Simulation summary

The band of the O-H stretch of weakly hydrogen-bonded OH bonded to Si (the lower in wavenumber of 2 such; one mode per cell) at the reacting site before the step O-HfCl3* + NH3 → O-HfCl2(NH2)* + HCl (earlier: HfCl4 binds at O-H and loses Cl as HCl) on α-cristobalite SiO2(101) with 4.9 single silanols per nm² (1.6 nm² cell) was studied in DFT-PBEsol, where its average length of the bonds undergoing the stretching vibration equals 0.985 Å.

Within rev-vdW-DF2, the band of the antisymmetric Si-H stretch of SiH2 bonded to Cl and Ge (one mode per cell) at the reacting site after the step SiH2Cl2(g) → SiH2Cl* + Cl* (at the two atoms of one dimer (bare Si and bare Ge)) on Si(001)-(2×1) surface terminated with hydrogen except at the reaction site (computational cell 2.4 nm² in area) (remark: the product may have lower forms) is found to have an average length of the bonds undergoing the stretching vibration of 1.496 Å.